compound & symmetry & case & method & remark & result \\
\hline
beta-silicon nitride & - & Si_N-Hf_Si pair, charge -2, spin 1/2, on the N site with 3 Si at a mean 1.74 Å, about C1 symmetry, nucleus: Si with 3 N at 1.78 to 1.83 Å and 1 Si at 2.39 Å, 2.39 Å from the atom with the most spin & r2SCAN on HSE06 geometries & the isotropic part lacks core polarization & isotropic ²⁹Si hyperfine parameter A_iso 11.0 MHz; ²⁹Si anisotropic hyperfine parameter b (with A∥ = a + 2b) -14.4 MHz \\
amorphous Ga-Zn oxide (Ga:Zn = 1:1) & - & Zn atom (bonded to 4 O; 3.57 Å from the defect) at interstitial H (charge -1; as a hydroxyl; nearest metals Zn at 2.2 Å, Zn at 2.3 Å, Ga at 2.4 Å, Ga at 2.5 Å and Zn at 2.6 Å) & LAK on r2SCAN geometries & such values missed their lab check; a learned potential made the glass; metals trap two of the electrons; includes a lasting rearrangement of the glass & ⁶⁷Zn quadrupole coupling constant (C_Q) 41.6 MHz \\
HfO2 & Pca21 & Si on Hf's site next to a vacancy of O, charge +1, spin 1/2, on the O site with 4 Hf at a mean 2.18 Å, about C1 symmetry, nucleus: O with 3 Hf at 2.04 to 2.14 Å, 5.08 Å from the atom with the most spin & HSE06 hybrid DFT & the electron may be partly the host's own & smallest-magnitude principal value of the ¹⁷O hyperfine tensor -7.79 MHz; principal component of A(¹⁷O) with the second-largest magnitude -7.83 MHz; oxygen-17 hyperfine interaction tensor eigenvalue farthest from zero -12.9 MHz; A_iso^core(¹⁷O) 1.13 MHz \\
the gas-phase dissociative electron attachment e⁻ + NbF5(NHMe2) → NbF4(NHMe2)⁻ + F & - & - & r2SCAN-D4//ωB97X-D3(BJ) & not checked against measurements; a ground state's spin is unsure & thermochemical reaction threshold ΔE(0 K) 5.27 eV \\
protonolysis reaction MoOCl2I2(g) + HI(g) → MoOClI3(g) + HCl(g) & - & - & transition-state theory with Eckart tunneling on PW6B95-D3(BJ)//ωB97X-D3(BJ) & the same calculation in ωB97M-V missed its lab check on rates & log10 of the bimolecular rate constant in cm³/(molecule·s) at 100 °C (high-pressure limit) -18.6; log10 of the bimolecular rate constant in cm³/(molecule·s) at 200 °C (high-pressure limit) -17.6; log10 of the bimolecular rate constant in cm³/(molecule·s) at 300 °C (high-pressure limit) -17.0; log10 of the bimolecular rate constant in cm³/(molecule·s) at 400 °C (high-pressure limit) -16.5 \\
Si(100)-(2×1) with Br-saturated dimers (1 Br on each dimer Si) & - & one impact of a neutral 25 eV Ne atom, polar angle 0°, aim 0.1 Å from highest Si, trajectory clearing Br at 2.1 Å above the top by 0.77 Å and Si at the top by 0.10 Å, T_slab = 0 K, depth origin at the host's highest atom, positive downward & r2SCAN molecular dynamics & one trajectory, not a mean & potential energy change at 27.1 fs 2.45 eV; potential energy change at 33.1 fs 7.98 eV; potential energy change at 42.5 fs 4.00 eV; potential energy change at 49.8 fs 1.40 eV; potential energy change at 63.7 fs 2.61 eV; potential energy change at 70.6 fs 3.35 eV \\
(101) surface of α-cristobalite SiO2 with 4.9 Q³ silanols/nm² & - & band of the Si-O stretch of OH bonded to Si (mixed with the bend of OH bonded to Si; motion of the slab's own bonds; 5 modes per cell) at the reacting site before the step O-H* + Ru(EtCp)(dmpd) → O-Ru(EtCp)* + Hdmpd (dmpd = 2,4-dimethylpentadienyl), 1.6 nm² supercell & DFT (PBEsol) & not checked against measurements; rough, from few k-points & infrared band strength per cell, summed over the two in-plane axes 610 km/mol \\
clean (100) surface of germanium with buckled dimers in a p(2×2) arrangement & - & one impact of a neutral 50 eV Ar atom, normal incidence (polar angle 0°), aim point 0.1 Å from the centre of the widest inter-atomic gap at the top, impact parameters 1.88 Å to Ge 1.6 Å below the top and 0.26 Å to Ge 3.0 Å below the top, slab temperature 0 K & r2SCAN molecular dynamics & not checked against measurements; not converged with the k-mesh; one trajectory, not a mean & number of the slab's bonds left broken between the atoms that remain, after relaxing 0.00 \\
In-Ga-O in the amorphous phase (In:Ga at. ratio 2:1) & - & O atom (bonded to 3 In; 3.37 Å from the defect) at interstitial H (charge -1; as a hydroxyl; nearest metals In at 2.8 Å, In at 2.9 Å, Ga at 2.9 Å, In at 3.0 Å and In at 3.1 Å) & r2SCAN meta-GGA & not checked against measurements; a learned potential made the glass; metals trap two of the electrons, and in HSE06 such forms are almost never as stable as charge +1; includes a lasting rearrangement of the glass; without the cell's charged background, about 0.2 eV higher per unit of positive charge; with the core hole its sign may differ & initial-state O 1s core-level binding energy shift relative to the O average in the defect-free film 0.28 eV; ΔEB(O 1s, initial state) with respect to the same site in the defect-free cell 0.10 eV \\
SiO2/4H-SiC(11-20) & - & Si atom (bonded to 4 C at 1.86 to 1.97 Å; 3.0 Å from the defect's centre; 3.8 Å into the 4H-SiC from the interface) at a Si vacancy (charge +2; 2.2 Å into the 4H-SiC from the interface) in a stack & HSE06 hybrid DFT & one small model of the interface; includes a wider rearrangement of the stack; atoms move off their sites & q_IAO(Si) in the ground state 1.06 e \\
alpha-aluminium oxide & - & C_Al-C_Al pair, charge +4, Ci symmetry, local vibrational mode: the 2nd highest of 6, shared by the defect's C and C & r2SCAN meta-GGA & - & mode kinetic energy fraction on the second of the defect's two C atoms 0.38; fraction of the mode's kinetic energy on one of the two C atoms of the defect 0.33; mode kinetic energy fraction on O at 1.26 Å from the defect C atom (higher value of 2 such neighbors) 0.13; kinetic energy distribution (KED) fraction for the more weakly contributing of 2 O atoms located 1.26 Å from the defect C 0.12; angle between the c axis and the displacement of the other of the two C atoms in the defect 84 deg \\
dissociation of adsorbed CH3CCHC into adsorbed CH2CCHC and H on Rh(100) & - & - & harmonic transition-state theory on rev-vdW-DF2 & this method missed its lab check on barriers & decadic logarithm of the forward rate coefficient in s⁻¹ at 200 °C 7.6; decadic logarithm of the forward rate coefficient in s⁻¹ at 300 °C 8.5; decadic logarithm of the forward rate coefficient in s⁻¹ at 400 °C 9.1; log10 of the reverse rate constant in s⁻¹ at 300 °C, per site at unit coverages 5.7 \\